Simulation summary

Task: estimate the HSE06 result for O substituting for C, plus added H, near the SiO2/4H-SiC(11-20) interface (depth 2.5 Å in 4H-SiC, interface 1) (remark: one site in one model).
Answer: total spin magnetisation in charge state +2 1 μB and largest atomic Hirshfeld spin population, on C, charge state +2 0.57 μB